Calculated properties

[DFT (PBEsol)] CoTi, (110) film, thickness ≈ 8 Å, Zr substituted for the outermost Ti: density of states within about 0.2 eV of the Fermi energy = 0.780 states/eV per atom
[DFT (PBE)] ZnCdP2O7 (C2): formation enthalpy = -1.94 eV/atom